α-cristobalite SiO<sub>2</sub>(101) surface with 4.9 single silanols/nm², etch step (*O)3SiF + CF4(g) → (*O)2SiF2 + *OCF3 (CF4 breaking the Si-O back bond), simulation box with 1.63 nm² in-plane area by HSE06-D3(BJ)//r²SCAN+rVV10 with a ωB97M-V cluster correction (remark: r2SCAN+rVV10 missed its lab check on barriers) -> ΔE‡ relative to the adsorbed reactants 3.64 eV, ΔE<sub>TS</sub> vs. isolated reactants 3.46 eV, ΔE‡_rev 3.01 eV, overall E<sub>a</sub> (max. rise from any state to a later state) 3.64 eV
hydrogen-covered germanium (001) 2×1 surface, reaction H* + H* → H2(g) (recombinative desorption) at neighbouring atoms of two dimers in one row (Ge-H and Ge-H), slab model with a 2.56 nm² lateral cell by HSE06-D3(BJ)//r²SCAN+rVV10 with a ωB97M-V cluster correction (remark: r2SCAN+rVV10 missed its lab check on barriers) -> E<sub>a</sub> 2.23 eV
Si<sub>0.5</sub>Ge<sub>0.5</sub>(100)-(2×1) surface, each dimer atom capped by one H, etch step (*Ge)2SiF2 + HF(g) + H2O(g) → (*Ge)SiF3 + *GeH + H2O(g) (HF breaking the Si-Ge back bond, with H2O as the proton's relay; once the site has reacted with 1 HF), reactant-state bonds at one Si centre: r(Si–F) = 1.60/1.60 Å, r(Si–Ge) = 2.37/2.37 Å, cell area = 1.22 nm² by HSE06-D3(BJ)//r²SCAN+rVV10 (remark: r2SCAN+rVV10 missed its lab check on barriers; a higher saddle may lie on the way; one random arrangement of the alloy; the saddle covers only a later part of the step) -> intrinsic barrier from the adsorbed state 1.19 eV, ΔE<sub>TS</sub> (relative to the separated reactants) 0.44 eV
clean amorphous InGaZnO<sub>4</sub> surface, reaction NH3 → NH2* + H* (dissociative adsorption), simulation box cross-sectional area: 1.16 nm2 by r²SCAN+rVV10 (remark: this method missed its lab check on barriers; one patch of a glass that a learned potential made) -> barrier height ΔE‡ referenced to the adsorbed reactant state 0.83 eV, ΔE<sub>TS</sub> (vs. separated reactants) -0.83 eV, ΔE‡_rev 0.58 eV
clean Si(001)-(2×1) with a single subsurface C dopant atom just under the site, reaction AsH3(g) → AsH2* + H* (dissociative adsorption) at the two atoms of one dimer (bare Si and bare Si), slab model with a 2.36 nm² lateral cell by HSE06-D3(BJ)//r²SCAN+rVV10 (remark: r2SCAN+rVV10 missed its lab check on barriers) -> forward reaction barrier from the adsorbed state 0.52 eV, energy of the transition state above the separated reactants -0.52 eV, backward reaction barrier 2.30 eV
clean Ru(0001), reaction Mo(NtBu)2(NMe2)2 → Mo(NtBu)(NMe2)2* + NtBu* (Mo(NtBu)2(NMe2)2 = bis(tert-butylimido)bis(dimethylamido)molybdenum), 1.57 nm² of surface per supercell by RPBE//r²SCAN+rVV10 (remark: r2SCAN+rVV10 missed its lab check on barriers; other bonds change too) -> transition-state energy relative to the adsorbed state 0.63 eV, saddle-point energy relative to the isolated reactants 1.19 eV, largest on-path barrier, referenced to a local minimum along the path 0.28 eV
bare Si(100), with buckled dimers (p(2×2)), etch step (*Si)2(*SiF)SiF → the surface without it + SiF2(g) (SiF2 leaving, with its neighbour's F; once the site has reacted with 1 F2), 1.18 nm² cell by r²SCAN+rVV10 (remark: this method missed its lab check on barriers; for the first to leave a perfect terrace; it's only for a move to another site; its electronic state is in doubt; the saddle may be that of another motion) -> E<sub>a</sub> 3.98 eV, E<sub>TS</sub> − E<sub>intermediate</sub> for the reverse step 2.52 eV
hydroxylated wurtzite ZnO(0001) with 5.6 bridging OH/nm², reaction O-ZnEt* + N2O → O-Zn(OEt)* + N2 (oxidant's insertion; following O-H* + ZnEt2 → O-ZnEt* + C2H6; the grafted Zn is bonded to one O and one OH of the surface), slab model with a 1.08 nm² lateral cell by r²SCAN+rVV10 (remark: not checked against measurements; a structure isn't fully relaxed; the polar slab has an unscreened field) -> forward reaction barrier from the adsorbed state 1.59 eV, energy of the transition state above the separated reactants 1.21 eV, reverse reaction barrier relative to the adsorbed product state 4.12 eV, overall barrier height, largest energy difference between any state and a later, higher one, counting desorption 1.59 eV
AlN(10-10) clean surface, reaction N2H4(g) → N2H3* + H* (dissociative adsorption; N2H3 goes to the Al atom and H to the N atom) at two bonded surface atoms (bare Al and bare N), slab model with a 1.23 nm² lateral cell by ωB97M-V//r²SCAN+rVV10 (remark: r2SCAN+rVV10 missed its lab check on barriers) -> forward reaction barrier from the adsorbed state 0.54 eV, energy of the transition state above the separated reactants -2.07 eV, backward reaction barrier 1.64 eV
α-Al<sub>2</sub>O<sub>3</sub>(0001), hydroxylated, 15.3 bridging OH groups/nm², reaction O-H* + O-BCl2* → (O)2BCl* + HCl (later ligand exchange; following O-H* + BCl3 → O-BCl2* + HCl; the grafted B is bonded to one O of the surface), slab model with a 1.37 nm² lateral cell by RPBE//r²SCAN+rVV10 (remark: r2SCAN+rVV10 missed its lab check on barriers) -> E<sub>a</sub> 0.51 eV, reverse reaction barrier relative to the adsorbed product state 0.96 eV, overall barrier height, largest energy difference between any state and a later, higher one, counting desorption 0.57 eV
otherwise clean GaAs(111)A-2×2, reaction H* + H* → H2(g) (recombinative desorption) at two bonded surface atoms (Ga-H and As-H), slab model with a 1.66 nm² lateral cell by r²SCAN+rVV10 (remark: this method missed its lab check on barriers; a higher saddle may lie on the way) -> E<sub>a</sub> 1.32 eV, reverse reaction barrier relative to the adsorbed product state 1.46 eV
(111) surface of iridium carrying 1.0 Cl per nm² on the terrace, etch step *Ir + *Cl → IrCl(g) (the Ir is an adatom, and takes Cl from the terrace), periodic surface cell, 1.02 nm² in area by rev-vdW-DF2//r²SCAN+rVV10 (remark: not checked against measurements; its electronic state is in doubt; the saddle may be that of another motion) -> E<sub>a</sub> 0.10 eV, activation energy of the reverse reaction, measured from the adsorbed products 0.52 eV
amorphous HfO<sub>2</sub> surface with an OH density of 6.7 nm⁻², reaction C5H7O2* + H* → Hacac at a full inhibitor layer of acetylacetone (enol) (bound by Hacac + OH* → C5H7O2* + H2O; 3.3 per nm²), 1.19 nm² of surface per supercell by optB88-vdW//r²SCAN+rVV10 (remark: r2SCAN+rVV10 missed its lab check on layers' densities and losses; one patch of a glass that a learned potential made) -> E<sub>a</sub> 1.41 eV, energy change of reaction, with the products still adsorbed 0.94 eV, reaction energy to the separated products 2.61 eV, byproduct desorption energy, E<sub>des</sub> 1.67 eV
otherwise clean Si<sub>0.25</sub>Ge<sub>0.75</sub>(001)-(2×1) strained to the Si lattice constant (−3.0%), reaction H* + H* → H2(g) (recombinative desorption) at the two atoms of one dimer (Si-H and Si-H), slab model with a 2.36 nm² lateral cell by r²SCAN+rVV10 (remark: this method missed its lab check on barriers; one random arrangement of the alloy) -> E<sub>a</sub> 2.46 eV, reverse reaction barrier relative to the adsorbed product state 0.52 eV
amorphous Si<sub>3</sub>N<sub>4</sub> (4.3 NH<sub>2</sub>/nm², 4.3 NH/nm²) after the reaction Mo(cht)(CO)<sub>3</sub> → Mo(cht)(CO)<sub>2</sub>* + CO, reaction Mo(cht)(CO)2* + H2 → Mo(cht)(CO)(H2)* + CO, 1.16 nm² of surface per supercell by optB88-vdW//r²SCAN+rVV10 (remark: not checked against measurements; its edge-sharing tetrahedra may be unusually reactive; one patch of a glass that a learned potential made; the slab has a lower form) -> transition-state energy relative to the adsorbed state 2.01 eV, saddle-point energy relative to the isolated reactants 1.91 eV, reaction energy with the products still adsorbed, referenced to the separated reactants 1.34 eV, energy of the separated products relative to the separated reactants 1.56 eV, byproduct desorption energy, E<sub>des</sub> 0.22 eV
clean Cu(111), reaction RuCpEt(CO)2 → Ru(C5H5)Et(CO)* + CO* (RuCpEt(CO)2 = dicarbonyl(cyclopentadienyl)(ethyl)ruthenium), 0.88 nm² of surface per supercell by r²SCAN+rVV10 (remark: this method missed its lab check on barriers) -> transition-state energy relative to the adsorbed state 0.14 eV, saddle-point energy relative to the isolated reactants -0.71 eV
adsorbate-free InAs(001)-β2(2×4), reaction 2 As (top layer) → As2(g) + a dimer vacancy (desorption of a group V dimer) at the two atoms of one dimer (bare As and bare As), one of the top dimers, in-plane cell area 2.96 nm² by rev-vdW-DF2//r²SCAN+rVV10 (remark: not checked against measurements; for the first to leave a perfect terrace; no saddle was found) -> E<sub>a</sub> 2.48 eV
hexagonal La<sub>2</sub>O<sub>3</sub>(0001) surface with a hydroxyl density of 10.0 OH/nm², reaction O-H* + SiMe3(NMe2) → O-SiMe3* + HNMe2 (SiMe3(NMe2) = (dimethylamino)trimethylsilane), 1.20 nm² of surface per supercell by r²SCAN+rVV10 (remark: this method missed its lab check on barriers; the slab has a lower form; the surface has many forms, and lower ones may exist) -> transition-state energy relative to the adsorbed state 1.01 eV, saddle-point energy relative to the isolated reactants 0.22 eV
Si-rich a-SiN:H with 13 at.% H (Si<sub>52</sub>N<sub>56</sub>H<sub>16</sub> model), reaction Si-H + H2O → Si-OH + H2 of one molecule with one Si-H bond, at the bond giving the lowest saddle point located by PBE0-D3(BJ) on r²SCAN+rVV10 geometries (remark: barely checked against measurements; the glass is a bond-switching model; probably about 0.2 eV too low, to judge by coupled cluster on molecules) -> ΔE‡ relative to the molecule's lowest minimum beside the bond 0.72 eV
a-Si:H (10% H, H<sub>12</sub>Si<sub>108</sub> cell), reaction Si-Si + H2 → Si-H + H-Si of one molecule with one Si-Si bond, 3 typical bonds, averaged by r²SCAN+rVV10 (remark: barely checked against measurements; a learned potential made the glass; probably about 0.2 eV too low, to judge by coupled cluster on molecules) -> ΔE‡ relative to the molecule's lowest minimum beside the bond 1.86 eV
fluorinated β-Ga2O3(010), with 11.6 F per nm², ligand transfer F* + SiCl4 → Cl* + SiFCl3, which hands Cl to a top Ga atom (originally bonded to 3 F and 2 O), 1.37 nm² cell by HSE06-D3(BJ)//r²SCAN+rVV10 (remark: r2SCAN+rVV10 missed its lab check on barriers; the surface is metastable, as it has a lower form) -> intrinsic barrier from the adsorbed state 0.42 eV, ΔE<sub>TS</sub> (relative to the separated reactants) -0.31 eV, activation energy of the reverse reaction, measured from the adsorbed products 0.53 eV
Cu<sub>2</sub>O(100) with 5.6×10¹⁴ cm⁻² bridging OH (copper native oxide model), reaction O-H* + HfCpCl3 → O-HfCl3* + CpH (HfCpCl3 = trichloro(cyclopentadienyl)hafnium), 1.43 nm² of surface per supercell by r²SCAN+rVV10 (remark: this method missed its lab check on barriers; includes a rearrangement of the surface) -> transition-state energy relative to the adsorbed state 1.04 eV